First-principles data

| Formula | Space group | Method | Result |
|---|---|---|---|
| NaEuHgSb | F-43m | r2SCAN+rVV10 | mean Bader charge on sodium atoms 0.81 e; mean Bader charge on europium atoms 1.29 e; mean Bader charge on mercury atoms -0.61 e; mean Bader charge on antimony atoms -1.49 e |
| Sr3Ga3Si2 | Cmcm | r2SCAN meta-GGA | volume per atom 25.6 Å^3/atom |
| Rb2CaYbSb2 | P-4m2 | r2SCAN+rVV10 | absolute value of the nuclear quadrupole coupling constant of calcium 1.50 MHz; highest ν_NQR(Ca) 0.321 MHz; EFG V_zz (Sb) 4.38 ×10²¹ V/m²; antimony electric field gradient (EFG) asymmetry parameter 0.05; absolute value of the nuclear quadrupole coupling constant of antimony 57.5 MHz; highest ν_NQR(Sb) 17.2 MHz |
| Ba2Fe3O8 | P-1 | HSE06 hybrid DFT | calculated VBM–CBM gap 2.15 eV |
| CuCmS2 | P21/c | r2SCAN meta-GGA | spacing between the uppermost valence band and the next one of like spin 0.00 eV |
| PbPtCl6 | R-3m | r2SCAN+rVV10 | splitting of the top two valence bands 0.10 eV |
| NaTlO2 | R-3m | r2SCAN meta-GGA | splitting of the top two valence bands 0.00 eV |
| Ca(PF6)2 | P-4m2 | r2SCAN+rVV10 | electron effective mass m* 0.66 m0 |